r2SCAN+rVV10 shifted to the HSE06 gap run on C3H9Cl2CuNO2 [P21/c, monoclinic] finished: long-wavelength refractive index = 1.64, optical permittivity ε_opt = 2.68, refractive index n (λ = 589 nm) = 1.66, birefringence Δn at long wavelengths = 0.125, Δn(589 nm) = 0.139, Abbe number (νd) = 37